Relaxed structures from a DFT study of these cases:
- an N vacancy with added H near the interface of Si3N4 on the polar faces of Al0.25Ga0.75N
- an N vacancy near the interface of Si3N4 on the polar faces of Al0.25Ga0.75N

They can include metastable forms and reference structures, such as a clean host or a free molecule. Learned potentials proposed many of the starting structures, and made any amorphous part.

A periodic cell (Al20Ga55H22N145Si50, charge +1, net moment 1 μB), relaxed in r2SCAN:
292
Lattice="11.4786 0 0 -0.4415 11.4701 0 -0.3003 -0.2072 23.7841" pbc="T T T"
H 7.188 10.436 0
N 10.106 1.215 0.424
N 0.05 6.613 0.537
N 6.65 2.077 0.606
N 0.734 3.456 0.69
N 9.143 4.443 0.671
N 6.133 5.118 0.8
N 2.103 8.892 0.825
N 10.546 9.712 0.792
N 4.273 11.036 0.781
N 1.627 0.446 0.851
N 4.017 2.696 0.875
N 3.124 5.811 0.901
N 8.311 7.442 0.906
N 5.234 8.075 0.909
N 7.415 10.504 0.983
Ga 8.658 2.535 1.119
Al 0.368 1.675 1.295
Ga 2.621 4.055 1.26
Ga 10.157 7.88 1.317
Al 9.213 10.981 1.294
Ga 6.441 0.291 1.438
Ga 3.343 0.918 1.402
Ga 10.976 4.85 1.359
Al 4.763 6.317 1.449
Ga 1.794 7.033 1.362
Al 0.831 10.211 1.369
Ga 7.867 5.661 1.474
Ga 6.971 8.686 1.526
Ga 3.864 9.313 1.519
Ga 5.682 3.416 1.675
N 8.705 2.513 3.136
N 0.327 1.755 3.212
N 9.201 10.943 3.204
N 2.57 4.045 3.286
N 10.956 4.831 3.267
N 1.729 7.11 3.349
N 10.104 7.854 3.273
N 0.851 10.094 3.283
N 6.497 0.25 3.354
N 3.462 0.961 3.358
N 7.822 5.582 3.382
N 4.817 6.345 3.368
N 6.933 8.639 3.434
N 3.878 9.329 3.43
N 5.673 3.369 3.518
Ga 1.658 0.453 3.908
Ga 10.064 1.256 3.887
Ga 0.811 3.516 3.914
Ga 9.185 4.286 3.911
Al 3.028 5.813 3.889
Ga 10.54 9.664 3.91
Ga 6.99 2.015 3.997
Ga 3.849 2.759 3.99
Al 6.094 5.129 4.045
Ga -0.042 6.603 3.968
Ga 8.334 7.382 3.98
Al 5.202 8.096 4.019
Al 2.114 8.86 3.986
Ga 7.435 10.454 3.963
Ga 4.307 11.158 4.036
N 10.075 1.242 5.844
N 2.988 5.837 5.821
N 1.677 0.466 5.873
N 6.979 1.961 5.928
N 3.877 2.757 5.923
N 0.77 3.546 5.875
N 9.24 4.295 5.862
N 6.102 5.072 5.901
N -0.043 6.558 5.916
N 8.329 7.376 5.908
N 5.181 8.139 5.892
N 2.146 8.855 5.884
N 10.524 9.663 5.859
N 7.403 10.469 5.907
N 4.355 11.14 5.977
Al 6.531 0.214 6.548
Ga 0.368 1.746 6.535
Ga 8.759 2.506 6.521
Ga 5.651 3.274 6.542
Ga 2.552 4.056 6.524
Al 10.975 4.799 6.497
Ga 7.881 5.57 6.505
Ga 4.751 6.335 6.533
Al 1.71 7.092 6.477
Ga 10.11 7.883 6.524
Ga 6.966 8.653 6.51
Al 3.877 9.372 6.522
Ga 0.818 10.15 6.544
Ga 9.198 10.928 6.526
Ga 3.435 0.971 6.566
N 6.526 0.215 8.441
N 10.986 4.787 8.394
N 7.829 5.555 8.433
N 1.721 7.093 8.367
N 6.939 8.628 8.448
N 3.913 9.331 8.409
N 3.413 1.002 8.521
N 0.407 1.701 8.505
N 8.753 2.503 8.453
N 5.622 3.285 8.492
N 2.602 4.007 8.478
N 4.816 6.319 8.482
N 10.103 7.913 8.462
N 0.839 10.192 8.511
N 9.204 10.918 8.477
Ga 9.2 4.312 9.033
Ga -0.044 6.599 9.018
Ga 8.313 7.363 9.017
Al 5.214 8.094 9.036
Ga 10.083 1.235 9.11
Ga 6.973 1.999 9.098
Al 3.89 2.757 9.108
Ga 0.833 3.514 9.129
Al 6.103 5.035 9.052
Ga 3.011 5.814 9.097
Ga 2.145 8.855 9.109
Ga 7.423 10.41 9.09
Ga 4.298 11.134 9.075
Al 1.707 0.454 9.163
Ga 10.552 9.695 9.185
N 6.127 4.997 10.945
N -0.018 6.636 10.94
N 8.342 7.378 10.923
N 5.208 8.083 10.921
N 3.9 2.76 11.004
N 9.194 4.307 10.952
N 2.962 5.835 11.041
N 7.427 10.409 11.048
N 4.258 11.046 11.011
N 1.68 0.45 11.085
N 10.066 1.291 11.051
N 7.036 1.978 11.066
N 0.816 3.489 11.127
N 2.176 8.802 11.075
N 10.554 9.751 11.202
Ga 10.967 4.862 11.526
Ga 6.459 0.165 11.6
Al 8.785 2.574 11.583
Ga 5.666 3.225 11.637
Ga 7.86 5.615 11.585
Ga 4.781 6.266 11.564
Ga 10.098 7.896 11.6
Ga 6.981 8.592 11.568
Al 3.924 9.263 11.612
Ga 3.467 0.964 11.717
Al 0.35 1.7 11.655
Al 1.668 7.067 11.674
Ga 2.603 4.05 11.791
Ga 9.128 11.021 11.76
Ga 0.941 10.114 11.866
H 0.233 1.492 13.233
H 3.69 1.111 13.292
N 6.092 0.007 13.433
N 8.946 2.935 13.391
N 10.799 5.192 13.451
N 8.079 5.761 13.499
N 5.006 6.097 13.463
N 1.399 7.145 13.545
N 9.997 7.809 13.493
N 6.981 8.273 13.454
N 4.06 8.684 13.56
N 5.579 3.13 13.738
N 2.961 4.252 13.667
N 9.023 -0.012 13.806
N 1.58 9.828 13.815
H 6.553 3.381 13.948
H -0.009 4.525 13.869
Si 9.153 4.557 13.937
Si 8.4 7.406 14.005
Si 5.49 7.607 14.047
H 4.265 9.619 13.953
Si -0.207 6.832 14.111
Si 4.561 4.642 14.225
H 0.448 2.638 14.291
Si 2.386 8.336 14.318
H 9.323 10.961 14.355
Si 5.613 1.338 14.469
Si 6.959 11.175 14.492
Si 8.843 1.712 14.572
N 0.556 3.376 15.001
Si 2.179 3.875 15.127
Si 0.909 10.603 15.112
N 7.267 1.375 15.161
N 1.536 0.803 15.405
N 10.682 10.643 15.533
N 9.215 4.315 15.606
N 3.372 2.722 15.738
N 8.473 7.845 15.713
N 4.664 0.456 15.795
N 10.098 1.826 15.777
N 5.693 7.639 15.76
N 6.593 10.167 15.797
N -0.369 6.78 15.865
Si 10.626 3.446 16.026
N 4.713 4.816 15.964
N 2.81 8.036 16.01
Si -0.094 0.801 16.142
Si 3.028 1.164 16.184
H 9.059 5.111 16.21
N 1.959 5.234 16.249
Si 7.041 8.575 16.291
Si 9.822 7.577 16.739
Si 4.373 7.909 16.751
N 1.299 10.018 16.755
Si 5.272 10.848 16.789
Si 4.541 3.329 16.864
H 6.434 2.065 16.967
Si 0.514 5.74 17
Si 3.442 5.368 17.068
Si -0.352 10.19 17.149
N 4.254 9.555 17.4
N -0.386 4.187 17.473
Si 2.517 9.154 17.457
N 5.702 2.362 17.62
H 6.825 6.043 17.695
N 2.613 1.331 17.848
N 10.32 8.902 17.786
N -0.13 0.304 17.868
N 9.425 6.424 17.934
N 4.049 6.681 17.959
N 7.093 8.749 18.006
N 6.847 0.104 18.051
N 3.49 3.984 18.087
H 2.032 0.602 18.236
N 0.632 6.731 18.442
H 8.778 2.118 18.472
Si 7.955 5.996 18.637
Si 7.379 10.341 18.733
Si 2.714 2.701 18.865
Si 10.073 3.87 18.903
Si 5.915 1.262 19.035
N 9.653 2.189 18.989
N 8.374 4.429 19.187
Si 10.594 6.492 19.217
N 2.121 8.841 19.204
Si 10.371 0.662 19.273
N 8.987 10.648 19.346
Si 10.129 9.282 19.482
Si 6.51 8.102 19.559
Si 4.276 6.25 19.672
Si 1.624 7.256 19.797
N 4.981 -0.085 19.856
N 10.955 4.953 19.928
N 3.888 2.285 20.03
N 1.38 2.997 19.968
N 5.424 4.888 20.046
N 7.525 6.857 20.099
N 4.904 7.891 20.119
N 2.573 5.841 20.154
N 9.936 7.755 20.164
N 6.643 9.728 20.171
N 6.479 2.462 20.266
Si 7.136 4.07 20.287
N -0.015 9.884 20.443
N 2.166 0.318 20.478
Si 1.15 4.64 20.485
Si 1.728 10.06 20.452
Si 4.787 9.688 20.648
Si 3.805 0.747 20.739
Si 4.969 3.345 20.662
N 10.955 0.908 21.024
Si 1.099 1.591 21.048
H -0.392 10.674 20.981
Si 8.73 7.374 21.311
N 0.732 7.34 21.429
H 0.177 8.196 21.391
N 3.141 9.83 21.556
H 7.512 0.872 21.703
Si 7.258 10.037 21.771
N 8.3 0.26 21.944
N 7.355 4.461 22.01
N 0.761 4.754 22.189
N 9.581 6.048 22.22
N 8.255 8.74 22.183
Si 9.709 1.25 22.314
H 1.847 1.869 22.335
N 9.856 3.048 22.31
N 5.546 9.992 22.285
N 4.313 0.86 22.383
N 4.821 3.565 22.359
H 5.39 6.207 22.418
Si -0.133 6.216 22.505
Si 8.909 4.478 22.68
Si 0.09 3.292 22.752
Si 5.846 4.864 22.811
Si 4.082 10.684 22.821
Si 4.789 2.164 23.312
H 1.903 8.658 23.589
H 10.179 9.467 23.552
H 7.959 7.398 23.676
H 4.952 7.939 23.672

A periodic cell (Al20Ga55H22N145Si50), relaxed in r2SCAN:
292
Lattice="11.4786 0 0 -0.4415 11.4701 0 -0.3003 -0.2072 23.7841" pbc="T T T"
H 7.198 10.445 0.004
N 10.11 1.213 0.432
N 0.047 6.615 0.538
N 6.662 2.081 0.615
N 0.738 3.462 0.692
N 9.148 4.441 0.674
N 6.132 5.116 0.798
N 2.106 8.891 0.826
N 10.549 9.711 0.793
N 4.281 11.03 0.79
N 1.634 0.444 0.854
N 4.025 2.693 0.877
N 3.125 5.807 0.915
N 8.31 7.441 0.906
N 5.235 8.072 0.914
N 7.42 10.505 0.989
Ga 8.675 2.529 1.102
Ga 2.608 4.045 1.235
Al 0.372 1.683 1.275
Ga 10.99 4.837 1.342
Ga 10.16 7.876 1.309
Al 9.219 10.989 1.289
Ga 6.446 0.295 1.436
Ga 3.35 0.917 1.392
Al 4.766 6.313 1.446
Ga 1.79 7.03 1.351
Al 0.834 10.211 1.364
Ga 7.872 5.656 1.465
Ga 6.973 8.687 1.522
Ga 3.866 9.31 1.521
Ga 5.687 3.415 1.672
N 8.709 2.513 3.138
N 0.33 1.753 3.209
N 9.203 10.941 3.207
N 2.572 4.043 3.283
N 10.957 4.831 3.263
N 1.728 7.11 3.348
N 10.104 7.854 3.272
N 0.852 10.092 3.282
N 6.5 0.249 3.357
N 3.465 0.96 3.357
N 7.823 5.582 3.38
N 4.82 6.345 3.369
N 6.934 8.639 3.435
N 3.879 9.327 3.434
N 5.676 3.368 3.519
Ga 1.659 0.455 3.896
Ga 10.067 1.257 3.879
Ga 0.812 3.516 3.902
Ga 9.189 4.285 3.902
Al 3.028 5.81 3.875
Ga 10.54 9.663 3.904
Ga 6.996 2.016 3.991
Ga 3.849 2.759 3.982
Al 6.096 5.128 4.04
Ga -0.043 6.6 3.959
Ga 8.335 7.38 3.973
Al 5.204 8.095 4.016
Al 2.114 8.857 3.982
Ga 7.438 10.454 3.958
Ga 4.309 11.158 4.03
N 10.075 1.241 5.843
N 2.988 5.836 5.817
N 1.678 0.465 5.869
N 6.98 1.961 5.927
N 3.877 2.755 5.921
N 0.77 3.545 5.872
N 9.24 4.295 5.861
N 6.103 5.071 5.9
N -0.044 6.557 5.914
N 8.329 7.375 5.906
N 5.181 8.138 5.891
N 2.146 8.854 5.883
N 10.524 9.662 5.857
N 7.403 10.468 5.906
N 4.355 11.138 5.976
Al 6.531 0.213 6.544
Ga 0.368 1.746 6.528
Ga 8.759 2.506 6.516
Ga 5.651 3.273 6.537
Ga 2.552 4.055 6.515
Al 10.975 4.797 6.49
Ga 7.882 5.569 6.5
Ga 4.749 6.334 6.527
Al 1.71 7.09 6.471
Ga 10.111 7.882 6.519
Ga 6.966 8.652 6.506
Al 3.876 9.371 6.518
Ga 0.817 10.15 6.538
Ga 9.199 10.928 6.521
Ga 3.434 0.97 6.56
N 6.525 0.214 8.439
N 10.984 4.786 8.391
N 7.827 5.554 8.431
N 1.72 7.092 8.363
N 6.937 8.628 8.446
N 3.911 9.331 8.406
N 3.411 1.001 8.518
N 0.405 1.7 8.502
N 8.751 2.502 8.45
N 5.62 3.285 8.49
N 2.601 4.006 8.474
N 4.814 6.318 8.479
N 10.102 7.912 8.46
N 0.836 10.19 8.507
N 9.202 10.917 8.475
Ga 9.198 4.311 9.03
Al 6.101 5.034 9.05
Ga -0.046 6.598 9.015
Ga 8.311 7.362 9.014
Al 5.212 8.093 9.033
Ga 10.081 1.233 9.107
Ga 6.971 1.999 9.096
Al 3.888 2.756 9.105
Ga 0.831 3.513 9.124
Ga 3.009 5.812 9.094
Ga 2.143 8.854 9.106
Ga 7.421 10.41 9.089
Ga 4.297 11.133 9.073
Al 1.705 0.452 9.158
Ga 10.55 9.694 9.184
N 9.192 4.307 10.949
N 6.124 4.996 10.943
N -0.022 6.635 10.937
N 8.338 7.377 10.92
N 5.204 8.083 10.917
N 10.062 1.289 11.049
N 3.897 2.759 11.001
N 2.958 5.834 11.039
N 7.423 10.409 11.048
N 4.256 11.045 11.009
N 1.675 0.447 11.076
N 7.033 1.978 11.064
N 0.813 3.487 11.124
N 2.173 8.801 11.072
N 10.55 9.749 11.201
Ga 10.965 4.861 11.527
Ga 6.455 0.166 11.604
Al 8.782 2.574 11.583
Ga 5.662 3.223 11.639
Ga 7.857 5.615 11.585
Ga 4.777 6.265 11.564
Ga 10.095 7.894 11.6
Ga 6.977 8.591 11.567
Al 3.92 9.262 11.612
Ga 3.459 0.962 11.716
Al 0.347 1.698 11.651
Al 1.664 7.066 11.673
Ga 2.6 4.049 11.792
Ga 9.124 11.02 11.765
Ga 0.938 10.112 11.87
H 0.233 1.486 13.227
H 3.655 1.102 13.286
N 6.088 0.014 13.438
N 8.943 2.935 13.388
N 10.795 5.192 13.449
N 6.976 8.271 13.45
N 8.075 5.76 13.498
N 5.003 6.098 13.461
N 1.393 7.146 13.541
N 9.991 7.807 13.491
N 4.055 8.686 13.556
N 5.574 3.13 13.737
N 2.957 4.253 13.665
N 9.021 -0.013 13.806
N 1.571 9.827 13.813
H 6.548 3.381 13.948
H -0.014 4.524 13.872
Si 9.151 4.557 13.938
Si 8.394 7.406 14.008
Si 5.485 7.609 14.048
H 4.258 9.619 13.954
Si -0.212 6.832 14.114
Si 4.555 4.644 14.227
H 0.447 2.635 14.295
Si 2.38 8.336 14.321
H 9.322 10.963 14.359
Si 5.615 1.341 14.486
Si 6.956 11.177 14.498
Si 8.845 1.714 14.574
N 0.552 3.381 14.995
Si 2.175 3.877 15.129
Si 0.901 10.601 15.114
N 7.27 1.379 15.162
N 1.529 0.8 15.403
N 10.674 10.639 15.532
N 9.212 4.313 15.605
N 3.364 2.72 15.735
N 8.465 7.846 15.713
N 4.658 0.459 15.796
N 10.102 1.826 15.771
N 5.687 7.646 15.757
N 6.59 10.173 15.802
N -0.375 6.781 15.863
Si 10.625 3.446 16.03
N 4.706 4.816 15.96
N 2.804 8.033 16.006
Si -0.1 0.795 16.152
Si 3.017 1.164 16.191
H 9.054 5.104 16.215
N 1.956 5.238 16.244
Si 7.035 8.58 16.298
Si 9.815 7.577 16.743
Si 4.363 7.911 16.749
N 1.291 10.007 16.75
Si 5.265 10.854 16.804
Si 4.534 3.329 16.865
H 6.445 2.078 16.997
Si 0.512 5.742 17.004
Si 3.436 5.367 17.072
Si -0.359 10.187 17.153
N 4.243 9.555 17.392
N -0.386 4.192 17.47
Si 2.509 9.155 17.471
N 5.692 2.369 17.623
H 6.827 6.035 17.694
N 2.596 1.33 17.849
N 10.309 8.9 17.785
N -0.131 0.299 17.866
N 9.422 6.42 17.931
N 4.047 6.682 17.954
N 7.082 8.756 18.007
N 6.8 0.108 18.07
N 3.484 3.982 18.084
H 2.019 0.605 18.253
N 0.633 6.739 18.439
H 8.75 2.12 18.556
Si 7.954 5.989 18.642
Si 7.362 10.357 18.74
Si 2.712 2.697 18.876
Si 10.083 3.868 18.911
N 9.672 2.191 18.98
Si 5.833 1.271 19.065
N 8.378 4.427 19.193
Si 10.595 6.492 19.217
N 2.12 8.848 19.212
Si 10.392 0.665 19.298
N 8.976 10.654 19.332
Si 10.116 9.286 19.487
Si 6.507 8.104 19.56
Si 4.271 6.252 19.674
Si 1.621 7.266 19.805
N 4.939 -0.12 19.882
N 10.96 4.959 19.926
N 3.969 2.234 19.955
N 1.412 3.023 19.968
N 5.419 4.886 20.047
N 7.52 6.856 20.096
N 4.901 7.886 20.115
N 2.577 5.86 20.159
N 9.928 7.752 20.158
N 6.638 9.726 20.176
N 6.49 2.461 20.276
Si 7.141 4.062 20.294
N -0.03 9.883 20.442
N 2.138 0.32 20.545
Si 1.16 4.642 20.497
Si 1.714 10.075 20.472
Si 4.975 3.339 20.659
Si 4.771 9.674 20.658
Si 3.771 0.745 20.779
H -0.393 10.715 20.941
N 10.963 0.885 21.007
Si 1.14 1.698 21.232
Si 8.731 7.363 21.311
N 0.722 7.342 21.428
H 0.166 8.198 21.393
N 3.133 9.799 21.588
H 7.499 0.853 21.757
Si 7.259 10.022 21.774
N 8.298 0.241 21.956
N 7.352 4.468 22.015
H 2.371 2.026 22.085
N 0.751 4.752 22.194
N 9.577 6.04 22.22
N 8.257 8.726 22.187
Si 9.726 1.246 22.273
N 9.84 3.037 22.307
N 5.553 9.944 22.3
N 4.402 0.834 22.385
N 4.814 3.561 22.355
H 5.372 6.204 22.421
Si -0.135 6.201 22.498
Si 0.133 3.215 22.704
Si 8.915 4.459 22.675
Si 5.841 4.862 22.804
Si 4.1 10.66 22.828
Si 4.793 2.159 23.309
H 1.912 8.663 23.59
H 10.182 9.47 23.553
H 7.962 7.401 23.675
H 4.955 7.943 23.677

A periodic cell (Al20Ga55H22N145Si50, charge +2), relaxed in r2SCAN:
292
Lattice="11.4786 0 0 -0.4415 11.4701 0 -0.3003 -0.2072 23.7841" pbc="T T T"
N 10.122 1.207 0.398
N 0.068 6.604 0.52
N 6.676 2.074 0.612
N 0.799 3.442 0.672
N 9.175 4.422 0.657
N 1.652 0.437 0.837
N 6.16 5.107 0.803
N 3.115 5.78 0.793
N 2.12 8.88 0.821
N 10.564 9.704 0.785
N 4.284 11.033 0.792
N 4.049 2.694 0.896
N 8.329 7.43 0.899
N 5.239 8.061 0.894
N 7.426 10.49 0.979
Ga 8.672 2.52 1.128
Al 0.393 1.657 1.297
Ga 2.667 4.031 1.323
Ga 11.005 4.819 1.343
Ga 10.166 7.88 1.327
Al 9.225 10.969 1.289
Ga 6.458 0.281 1.443
Ga 3.362 0.912 1.414
Al 4.761 6.299 1.417
Ga 1.815 7.025 1.363
Al 0.85 10.204 1.367
Ga 7.895 5.649 1.475
Ga 6.979 8.669 1.523
Ga 3.88 9.306 1.521
Ga 5.718 3.409 1.694
N 8.721 2.504 3.133
N 0.342 1.748 3.205
N 10.976 4.819 3.248
N 9.215 10.935 3.197
N 2.59 4.046 3.302
N 4.811 6.329 3.341
N 1.749 7.095 3.335
N 10.119 7.845 3.272
N 0.864 10.086 3.277
N 6.511 0.242 3.355
N 3.473 0.957 3.364
N 7.838 5.573 3.378
N 6.943 8.626 3.428
N 3.89 9.322 3.427
N 5.691 3.36 3.53
Ga 1.672 0.444 3.917
Ga 10.078 1.245 3.889
Ga 0.822 3.507 3.923
Ga 9.202 4.278 3.912
Al 3.041 5.809 3.922
Ga 10.553 9.659 3.913
Ga 7.008 2.004 4.006
Ga 3.87 2.748 4.007
Al 6.104 5.125 4.043
Ga -0.028 6.591 3.965
Ga 8.346 7.373 3.982
Al 5.21 8.084 4.012
Al 2.127 8.853 3.986
Ga 7.447 10.442 3.964
Ga 4.321 11.15 4.04
N 10.085 1.236 5.842
N 2.997 5.833 5.834
N 1.686 0.46 5.875
N 6.99 1.955 5.932
N 3.887 2.752 5.931
N 0.78 3.54 5.875
N 9.252 4.289 5.859
N 6.11 5.071 5.898
N -0.032 6.551 5.909
N 8.339 7.37 5.906
N 5.188 8.13 5.884
N 2.154 8.847 5.88
N 10.534 9.657 5.857
N 7.412 10.461 5.904
N 4.364 11.133 5.978
Ga 0.376 1.739 6.541
Ga 8.77 2.501 6.525
Ga 5.663 3.271 6.548
Ga 2.561 4.049 6.535
Al 10.984 4.794 6.501
Ga 7.89 5.565 6.507
Ga 4.763 6.332 6.543
Al 1.716 7.089 6.486
Ga 10.119 7.877 6.525
Ga 6.973 8.646 6.511
Al 3.886 9.364 6.523
Ga 0.826 10.144 6.549
Ga 9.207 10.922 6.529
Al 6.54 0.207 6.552
Ga 3.444 0.964 6.573
N 6.532 0.211 8.443
N 10.991 4.785 8.396
N 7.835 5.551 8.433
N 1.724 7.09 8.372
N 6.943 8.624 8.447
N 3.918 9.327 8.408
N 3.418 0.999 8.525
N 0.412 1.698 8.509
N 8.759 2.5 8.454
N 5.628 3.283 8.495
N 2.606 4.003 8.484
N 4.82 6.316 8.487
N 10.108 7.909 8.462
N 0.844 10.19 8.513
N 9.209 10.915 8.477
Ga 9.204 4.309 9.037
Ga -0.041 6.597 9.025
Ga 8.317 7.36 9.02
Al 5.218 8.092 9.04
Ga 10.088 1.232 9.114
Ga 6.979 1.995 9.101
Al 3.895 2.754 9.113
Ga 0.836 3.512 9.134
Al 6.108 5.032 9.056
Ga 3.014 5.811 9.102
Ga 2.15 8.853 9.113
Ga 7.427 10.406 9.091
Ga 4.303 11.13 9.076
Al 1.712 0.452 9.168
Ga 10.556 9.691 9.186
N 6.128 4.997 10.948
N -0.019 6.636 10.946
N 8.342 7.378 10.926
N 5.208 8.083 10.924
N 3.9 2.76 11.009
N 9.195 4.306 10.956
N 2.961 5.834 11.046
N 7.428 10.407 11.049
N 4.258 11.045 11.013
N 1.684 0.452 11.092
N 10.068 1.29 11.056
N 7.037 1.975 11.069
N 0.816 3.489 11.132
N 2.176 8.801 11.078
N 10.555 9.75 11.204
Ga 10.967 4.862 11.53
Ga 6.461 0.161 11.599
Al 8.785 2.573 11.587
Ga 5.668 3.225 11.637
Ga 7.861 5.615 11.586
Ga 4.781 6.265 11.563
Ga 10.097 7.897 11.603
Ga 6.98 8.592 11.57
Al 3.923 9.263 11.613
Ga 3.473 0.965 11.719
Al 0.351 1.702 11.661
Al 1.667 7.067 11.678
Ga 2.602 4.05 11.793
Ga 9.128 11.02 11.758
Ga 0.94 10.114 11.863
H 0.233 1.504 13.242
H 3.722 1.122 13.299
N 6.084 -0.004 13.433
N 8.936 2.939 13.396
N 10.794 5.195 13.458
N 8.073 5.763 13.502
N 5 6.096 13.464
N 9.99 7.813 13.499
N 6.973 8.275 13.46
N 1.394 7.15 13.552
N 4.053 8.685 13.564
N 5.57 3.131 13.74
N 2.953 4.249 13.675
N 9.012 -0.007 13.81
N 1.576 9.836 13.816
H -0.013 4.531 13.873
Si 9.146 4.56 13.94
H 6.544 3.378 13.956
Si 8.392 7.407 14.005
Si 5.481 7.607 14.046
H 4.262 9.621 13.952
Si -0.213 6.837 14.112
Si 4.555 4.642 14.223
H 0.435 2.648 14.303
Si 2.378 8.344 14.319
H 9.313 10.966 14.355
Si 5.592 1.332 14.454
Si 6.949 11.175 14.493
Si 8.826 1.715 14.574
N 0.547 3.38 15.019
Si 2.171 3.876 15.133
Si 0.902 10.612 15.108
N 7.248 1.375 15.162
N 1.526 0.811 15.416
N 10.671 10.648 15.526
N 9.204 4.324 15.614
N 8.461 7.843 15.719
N 4.647 0.453 15.794
N 10.081 1.835 15.784
N 3.357 2.722 15.756
N 5.676 7.64 15.761
N 6.583 10.167 15.803
N -0.374 6.79 15.872
Si 10.613 3.456 16.035
N 4.708 4.818 15.966
N 2.795 8.048 16.02
Si -0.11 0.808 16.13
Si 3.02 1.16 16.196
H 9.046 5.127 16.207
N 1.954 5.239 16.258
Si 7.025 8.572 16.289
Si 9.812 7.583 16.738
Si 4.358 7.918 16.752
N 1.288 10.031 16.755
Si 5.254 10.849 16.781
Si 4.536 3.334 16.862
H 6.404 2.044 16.958
Si 0.511 5.754 16.998
Si 3.441 5.372 17.066
Si -0.363 10.195 17.14
N 4.244 9.561 17.414
N 11.08 4.21 17.484
Si 2.508 9.177 17.461
N 5.685 2.357 17.62
H 6.814 6.045 17.698
N 10.319 8.905 17.787
N -0.146 0.31 17.863
N 2.618 1.304 17.877
N 9.418 6.437 17.947
N 4.04 6.686 17.962
N 7.067 8.74 18.008
N 6.819 0.1 18.051
N 3.491 3.989 18.096
H 1.933 0.633 18.201
H 8.773 2.159 18.361
N 0.632 6.734 18.462
Si 7.942 6.009 18.641
Si 7.347 10.334 18.72
N 9.612 2.203 18.939
Si 2.709 2.7 18.856
Si 10.059 3.883 18.899
Si 5.904 1.257 19.027
Si 10.306 0.667 19.227
N 8.371 4.446 19.194
Si 10.583 6.512 19.223
N 2.096 8.893 19.224
N 8.951 10.642 19.317
Si 10.113 9.297 19.474
Si 6.482 8.113 19.564
Si 4.282 6.261 19.665
Si 1.621 7.302 19.798
N 4.919 -0.047 19.862
N 1.33 3.022 19.9
N 10.947 4.967 19.962
N 3.814 2.343 20.1
N 5.427 4.9 20.056
N 7.511 6.875 20.103
N 4.879 7.898 20.132
N 2.565 5.863 20.156
N 9.937 7.773 20.177
N 6.603 9.745 20.165
N 6.449 2.461 20.254
Si 7.137 4.054 20.282
Si 1.165 4.679 20.365
N -0.039 9.921 20.444
Si 1.693 10.123 20.499
Si 4.753 9.712 20.646
N 2.103 0.409 20.677
Si 4.958 3.364 20.671
Si 3.775 0.8 20.788
N 10.858 0.912 20.946
Si 0.95 1.667 21.02
H -0.44 10.706 20.97
Si 8.71 7.397 21.302
H 0.195 8.237 21.417
N 0.733 7.365 21.45
N 3.114 9.865 21.567
H 7.468 0.888 21.704
Si 7.227 10.05 21.764
N 8.259 0.278 21.943
N 7.405 4.404 22.007
N 0.855 4.78 22.179
N 9.581 6.05 22.211
N 8.238 8.76 22.172
Si 9.686 1.241 22.292
N 9.985 3.055 22.298
N 5.522 10 22.28
N 4.321 0.883 22.413
N 4.845 3.579 22.374
H 5.495 6.206 22.418
Si -0.179 6.283 22.506
Si 0.23 3.161 22.733
Si 8.962 4.451 22.675
H 1.73 4.981 22.712
Si 5.904 4.849 22.818
Si 4.074 10.702 22.836
Si 4.823 2.176 23.335
H 10.195 9.463 23.546
H 1.922 8.652 23.585
H 7.971 7.382 23.671
H 4.96 7.94 23.659
H 6.905 10.211 23.78
